DFT results

compound & space group & theory & result \\
\hline
SrIr$_2$GeSi & #129 & r²SCAN & intensity reflection coefficient at 450 nm 48 %; intensity reflection coefficient at 550 nm 50 %; intensity reflection coefficient at 633 nm 60 %; intensity reflection coefficient at 650 nm 61 % \\
RbS$_2$AtO$_8$ & C2/m, #12 & r²SCAN & hole eff. mass (b direction) 3.2 m_0; m$_h$* (14° from c*) 24 m_0; m$_h$ at 14° to [100] 49 m_0 \\
CON$_6$ & Pnma, #62 & r2SCAN+rVV10 & m*$_h$,a 1.7 m_0; c-axis hole effective mass 9.2 m_0; hole eff. mass (b direction) 12 m_0 \\
AuLaBaTeSe$_2$ & Cmcm, #63 & r2SCAN+rVV10 & E$_{form}$ -1.7 eV/atom \\